With PBEsol on HSE06 geometries, we obtain for a complex of a Ca atom occupying a Ga lattice site and a Zn atom occupying a Ga lattice site in wurtzite gallium nitride (charge -1, spin 1/2, about Cs symmetry, nucleus: Ga with 4 N at 1.91 to 1.96 Å, 3.42 Å from the atom with the most spin, mean of 2 alike) (remark: the isotropic part lacks core polarization) a Fermi contact term for ⁶⁹Ga of -12.9 MHz and a dipolar hyperfine coupling T(⁶⁹Ga) (A∥ = A_iso + 2T) of 0.39 MHz.